DFT results

| compound | case | functional | remark | quadrupole coupling C_Q of ¹⁷O [MHz] | field-gradient asymmetry η |
|---|---|---|---|---|---|
| low-density amorphous InGaZnO4 (4.75 g/cm³) | O atom (bonded to 2 In and 1 Zn; 3.95 Å from the defect) at interstitial H (charge -1; as a hydroxyl; nearest metals Ga at 2.4 Å, Zn at 2.7 Å, In at 2.7 Å, In at 2.9 Å and Ga at 2.9 Å) | r2SCAN meta-GGA | such values missed their lab check; a learned potential made the glass; it may ionize in a larger cell; metals trap two of the electrons, and in HSE06 such forms are almost never as stable as charge +1 | 4.58 | 0.88 |